First-principles data

| Compound | Space group | Case | Method | Remark | Result |
|---|---|---|---|---|---|
| 4H-SiC | P63mc | As on Si's site next to vanadium (V, which isn't a vacancy) on Si's site, 4H polytype, charge 0, spin 1, on the hexagonal site of Si and the quasi-cubic site of Si, about Cs symmetry, nucleus: V with 4 C at 2.01 to 2.07 Å, part of the defect and with the most spin | HSE06 | not checked against measurements | eQV_zz/h (⁵¹V) -0.49 MHz; quadrupole asymmetry parameter 0.13 |
| magnesium monoxide | - | vanadium substitutional on magnesium, charge 0, spin 3/2, about Oh symmetry, nucleus: V with 6 O at 2.14 Å, part of the defect and with the most spin | DD-PBE0 on HSE06 geometries | not checked against measurements | eQV_zz/h (⁵¹V) 0.00 MHz |